DFT results

DD-RSH-CAM predicts that Fe replacing Li (FeLi) in rhombohedral LiNbO3 [R3c] (remark: this charge state isn't settled) has a distance from the Fe atom to its nearest neighbour, O (charge -3) of 2.02 Å and a displacement of the Fe atom from the lattice site (charge -3) of 0.06 Å.
DD-RSH-CAM predicts that interstitial Fe in Pb2ZrTiO6 [R3m] has a distance from the Fe atom to its nearest neighbour, O (charge +6) of 1.80 Å, a distance from the Fe atom to its nearest neighbour, O (charge +5) of 1.79 Å, a distance from the Fe atom to its nearest neighbour, O (charge +3) of 1.91 Å, a distance from the Fe atom to its nearest neighbour, O (charge +2) of 2.01 Å and a distance from the Fe atom to its nearest neighbour, O (charge 0) of 1.95 Å.
DD-RSH-CAM gives Fe on Ti's site in rutile TiO2 [P42/mnm] (remark: this charge state isn't settled) a distance from the Fe atom to its nearest neighbour, O (charge +4) of 1.81 Å and a displacement of the Fe atom from the lattice site (charge +4) of 0.46 Å.
DD-RSH-CAM predicts that an interstitial Fe atom (Fe_i) in tetragonal ZrO2 [P42/nmc] has a distance from the Fe atom to its nearest neighbour, O (charge -2) of 2.07 Å.